First-principles data

r2SCAN+rVV10 run on RuB2 (Pmmn) finished: crystallographic density Dx = 7.61 g/cm^3, energy relative to competing phases = -14 meV atom⁻¹, cohesive energy (E_coh) = 6.74 eV atom⁻¹, density of states at the Fermi level = 0.18 per eV per atom; vs lab value: density 7.567 g/cm³ (X-ray)